formula & system & method & remark & result \\
\hline
HNEt2 adsorbed on bare TiN(100) & coverage 0.86 per nm², intact & vdW-DF2 & the same calculation in r2SCAN+rVV10 missed its lab check & adsorption energy (negative if bound) -0.90 eV \\
polar dissociation of an isolated GeClBr$_3$ molecule to GeBr$_3$⁺ and Cl⁻ by electron impact & - & ωB97M-V//ωB97X-D3(BJ) & not checked against measurements & thermodynamic threshold energy at 0 K 8.18 eV \\
splitting of chemisorbed Ru(CO) into a ruthenium adatom and adsorbed CO on Ru(0001) & - & RPBE//rev-vdW-DF2 & - & intrinsic activation energy of the surface step, from the adsorbed reactant 0.31 eV \\
NiCp2 adsorbed on Ir(111), with a quarter layer of O in fcc hollows (2×2) & coverage 0.98 per nm², intact & rev-vdW-DF2 & not checked against measurements; partly dissociated, with a bond stretched by over 18% & adsorption energy (negative if bound) -1.66 eV \\